* tetragonal Sr2HFBr2 (P-4m2, #115): PET-MAD-S 1.6 (machine-learned potential) single-crystal elastic constant C44 27.76 GPa, ν_VRH 0.265, longitudinal sound speed in the polycrystalline material 3.870 km/s, polycrystalline shear wave velocity 2.188 km/s, θD^el 259.1 K
* dry ice (CO2), pressurized to 2 GPa: HSE06+D3 calculated VBM–CBM gap 8.79 eV
* cubic NbAg3 (Fm-3m, #225): MACE-MPA-0 (machine-learned potential) ΔEf 0.37 eV/atom
* orthorhombic Ni3Fe (Pmmm, #47): PBEsol bulk modulus B0 224 GPa
* pentaerythritol (C5H12O4), pressurized to 2 GPa: LDA me* 0.83 mₑ
* tetragonal Np4O4IBr3 (I4mm, #107): PBEsol+SOC maximum local spin moment 3.563 μB, largest single-atom μ_orb (magnitude) 2.807 μB
* trigonal MgMoF6 (P-31c, #163): r2SCAN maximum local spin moment 1.289 μB
* CaSnTi2O6 (P4mm): r2SCAN0 calculated VBM–CBM gap 3.03 eV
* SnS, free-standing 2D crystal: LDA ionization potential (IP) 4.66 eV
* orthorhombic BaAu2VSe4 (I222, #23), ferromagnetic order: PBEsol average DOS within approximately ±0.4 eV of the Fermi level 0.343 states/eV per atom, DOS spin polarization near EF 87.21 %, maximum local spin moment 1.030 μB
* tetragonal Na2LiSbS4 (I-4, #82): r2SCANh calculated VBM–CBM gap 3.23 eV
* orthorhombic ordered In0.875Al0.125P (Amm2, #38): PET-MAD-S 1.6 (machine-learned potential) bulk modulus B0 66 GPa
* tetragonal Sc3Au2In (P4/mmm, #123): r2SCAN single-crystal elastic constant C33 110.3 GPa, single-crystal elastic constant C44 54.83 GPa, ν_VRH 0.339, longitudinal sound speed in the polycrystalline material 4.048 km/s, polycrystalline shear wave velocity 1.998 km/s, θD^el 244.2 K
* orthorhombic ordered W0.75Mo0.25O3 (Pmm2, #25), (010)-plane biaxial strain: -0.5%: r2SCAN (remark: doubtful) me* 0.27 mₑ
* hexagonal PuF3 (P6_3/mmc, #194), +1.6% uniaxial deformation along [11-20]: PBEsol maximum local spin moment 4.408 μB, strain-induced change in total energy 1.229 meV/atom, axial stress under uniaxial loading (tensile positive) 1.905 GPa
* orthorhombic Sr2IrRhZn4 (Amm2, #38), +1.12% [001]/[100] shear strain: r2SCAN+SOC average DOS within approximately ±0.2 eV of the Fermi level 0.499 states/eV per atom
* tetragonal MoPd4Au3 (I4/mmm, #139): PET-OMat-S (machine-learned potential) mean atomic volume 16.2 Å³/atom
* tetragonal VCr7 (I4/mmm, #139), pressurized to 6 GPa: LDA average DOS within approximately ±0.2 eV of the Fermi level 0.609 states/eV per atom
* orthorhombic Mn2HgS2Te (Imm2, #44): MACE-MPA-0 (machine-learned potential) (remark: not the ground state; without LO-TO splitting) top zone-centre optical mode 251 1/cm
* Nb4Co4SiGe3 (P-43m): PBEsol mass density 7.972 g/cm^3, mean distance to the closest neighbouring atom 2.427 Å, lattice parameter a 5.623 Å, avg. NN distance at the Nb site (4 neighbors) 2.435 Å
* tetragonal Sr2HfNiO6 (P4/mmm, #123), (110)-plane biaxial strain: -2.25%: LDA magnetic moment per atom 0.01 μ_B/atom
* pyrite-type PtO2: MVS direction-averaged hole mass mh (harmonic mean) 2.532 mₑ, median of the optical transition energies 4.762 eV
* tetragonal TaIr3Al2 (P4/mmm, #123), pressurized to 20 GPa: PET-OMAD-S (machine-learned potential) mean atomic volume 13.2 Å³/atom
* monoclinic CaGeAs2O8 (C2/m, #12): SevenNet-l3i5 (machine-learned potential) bulk modulus B0 61 GPa